Ti$_2$MoAu (space group Fm-3m) by r²SCAN => formation energy per atom -0.30 eV atom⁻¹
Ca3Pd9B2Ge (space group P-3), La substituting for Ca (12-fold site), 1 in 9 by GGA-PBEsol => substitutional energy -0.34 eV
Rb2VCl4Br2 (space group I4/mmm), (100) surface, 10.6 Å film by GGA-PBEsol => D(E) averaged from about 0.2 eV below to about 0.2 eV above E$_F$ 0.774 states/eV per atom, spin polarization near the Fermi level 100 %, maximum site-projected spin moment 1.078 μB
CsPrS2 (space group P63/mmc), neutral Cs vacancy, 32-atom cell, from the pure elements by GGA-PBEsol => ΔE$_f$ 1.78 eV
YNiGeSi (space group Cmcm) by PET-OMat-S (machine-learned potential) => modulus of rigidity (Hill average) 53.73 GPa, VRH Young's modulus 138.2 GPa, polycrystalline Poisson's ratio ν (Hill average) 0.286, polycrystalline longitudinal sound velocity 5.439 km/s, S-wave velocity of the polycrystalline material 2.976 km/s, Debye temperature from elastic constants 384.3 K
Ba2SrSeO6 (space group Fm-3m), Br substituting for O, 1 in 24 by TM => cell spin magnetic moment 1 μB, maximum site-projected spin moment 0.181 μB
ZrTiMoIr (space group F-43m), Mn substituting for Ti, 1 in 8 by HSE => D(E) averaged from about 0.4 eV below to about 0.4 eV above E$_F$ 0.482 states/eV per atom, spin polarization near the Fermi level 14.38 %, cell spin magnetic moment 0.589 μB, maximum site-projected spin moment 4.057 μB
FePd$_2$Cu (space group I4/mmm), (100) facet, 5.8 Å thick film by r²SCAN => specific surface energy 1.89 J m-2